According to r2SCAN with a full core hole, an O atom (neighbours Ga at 1.88 Å (which has 4 O), Ga at 2.04 Å (5 O), In at 2.22 Å (6 O), In at 2.49 Å (5 O)) in a-InGaZnO₄ (cooling rate 270 K/ps) (defect-free, quenched sample 5, rearranged to a lower form, 1 eV broadening, energy scale calibrated to ZnO's measured peak) (remark: such values missed their lab check; a learned potential made the glass) has a rising-edge energy at 0.25 Mb in the O K-edge absorption spectrum of 532.03 eV, a centroid energy of the O K-edge absorption spectrum between 528 and 548 eV of 538.49 eV, an O K-edge XANES peak energy (peak 1 of 2) of 534.2 eV and a hν at the 2nd of 2 O K-edge absorption maxima of 536.5 eV.

According to r2SCAN with a full core hole, an O atom (neighbours Ga at 1.86 Å (which has 3 O), In at 2.06 Å (5 O), In at 2.11 Å (5 O); 2.39 Å from the defect) at an O vacancy (charge 0; the missing O was bonded to 2 In and 1 Ga; nearest metals Ga at 1.6 Å, In at 1.9 Å, In at 2.6 Å, Ga at 3.1 Å and In at 3.6 Å) in non-crystalline In-Ga oxide of metal composition In:Ga = 2:1 (1 eV broadening, energy scale calibrated to ZnO's measured peak) (remark: such values missed their lab check; a learned potential made the glass) has a rising-edge energy at 0.25 Mb in the O K-edge absorption spectrum of 531.35 eV, a centroid energy of the O K-edge absorption spectrum between 528 and 548 eV of 538.54 eV, an O K-edge XANES peak energy (peak 1 of 3) of 532.6 eV, a hν at the 2nd of 3 O K-edge absorption maxima of 538.1 eV and an oxygen K-edge NEXAFS peak position (3rd peak out of 3) of 543.5 eV.

According to r2SCAN with half a core hole, an O atom (neighbours In at 2.15 Å (which has 6 O), In at 2.16 Å (5 O), In at 2.22 Å (6 O), Zn at 2.39 Å (5 O)) in non-crystalline In-Zn oxide of metal composition In:Zn = 2:1 (defect-free, quenched sample 5, 1 eV broadening, energy scale calibrated to ZnO's measured peak) (remark: such values missed their lab check; a learned potential made the glass) has a rising-edge energy at 0.25 Mb in the O K-edge absorption spectrum of 530.85 eV, a centroid energy of the O K-edge absorption spectrum between 528 and 548 eV of 538.14 eV, an O K-edge XANES peak energy (peak 1 of 3) of 533.2 eV, a hν at the 2nd of 3 O K-edge absorption maxima of 538.0 eV and an oxygen K-edge NEXAFS peak position (3rd peak out of 3) of 543.7 eV.